Simulation summary

amorphous InGaZnO4 (cooled at 270 K/ps), O atom (bonded to 2 In, 1 Ga and 1 Zn at 1.85 to 2.36 Å), defect-free, quenched sample 7
functional: LAK on r2SCAN geometries
remark: such values missed their lab check; a learned potential made the glass; the sign means little, as η is near 1
oxygen-17 quadrupolar coupling C_Q: 2.41 MHz